First-principles data

| Formula | Symmetry | Method | Remark | Result |
|---|---|---|---|---|
| SmPdP | P6_3/mmc | DFT-r2SCAN | - | R(450 nm) 35 %; R(550 nm) 47 %; R(633 nm) 47 %; R(650 nm) 46 % |
| Ti3Ni7 | C2/m | DFT-r2SCAN | - | plasma frequency 2.27 eV; root mean square (RMS) electron velocity on the Fermi surface 1.95 ×10⁵ m/s; electrical resistivity times electron MFP 23.6 ×10⁻¹⁶ Ω m²; lowest free-carrier plasma energy 1.12 eV; maximum plasma energy ħω_p 2.78 eV; best-axis ρλ 15.4 ×10⁻¹⁶ Ω m² |
| SeF | P1 | DFT-HSE06 | - | calculated band gap 2.57 eV |
| TmFe6Ga6 | Immm | DFT-r2SCAN | 4f levels left out | calculated band gap 0.00 eV |
| Ag2SbAsS4 | Imma | DFT-r2SCAN | - | C44 23.4 GPa; C55 22.9 GPa; C66 26.4 GPa |
| CaZrCo4P4 | P4/mmm | DFT-r2SCAN | - | plasma frequency 3.64 eV; root mean square (RMS) electron velocity on the Fermi surface 4.71 ×10⁵ m/s; electrical resistivity times electron MFP 18.4 ×10⁻¹⁶ Ω m²; lowest free-carrier plasma energy 3.45 eV; maximum plasma energy ħω_p 3.73 eV; best-axis ρλ 17.0 ×10⁻¹⁶ Ω m² |
| RbNa2Sn2Cl7 | Imm2 | r2SCAN with spin–orbit coupling | - | r2SCAN+SOC band gap 2.00 eV |
| ZrTa3B4 | Pmm2 | DFT-r2SCAN | - | small-sphere absorption in water over the 400–700 nm range 14 μm²/μm³; small-sphere absorption in water over the 700–1350 nm range 4.6 μm²/μm³ |
| SrPu(PO4)2 | C2/m | r2SCAN+U | - | volume per atom 14.2 A^3/atom |
| Cs3YNp2Se6 | C2/m | r2SCAN+rVV10 shifted to the HSE06 gap | - | calculated absorption onset energy minus bandgap 0.27 eV; threshold energy for direct absorption of 10 per micrometer 2.30 eV; direct absorption coefficient at 589 nm 5.9 per μm; maximum theoretical PV efficiency for a 0.5-micrometer-thick absorber (direct absorption only) 21.7 % |
| RbK2H3 | Immm | r2SCAN with spin–orbit coupling | - | VB spin splitting 0.00 meV; VB spin-splitting coefficient α 0.00 eV Å; conduction band spin-splitting energy 0.00 meV; conduction band spin splitting parameter α_c 0.00 eV Å |
| YCrAl5 | P4/mmm | DFT-r2SCAN | - | plasma frequency 4.95 eV; root mean square (RMS) electron velocity on the Fermi surface 6.98 ×10⁵ m/s; electrical resistivity times electron MFP 14.8 ×10⁻¹⁶ Ω m²; lowest free-carrier plasma energy 4.62 eV; maximum plasma energy ħω_p 5.56 eV; best-axis ρλ 11.8 ×10⁻¹⁶ Ω m² |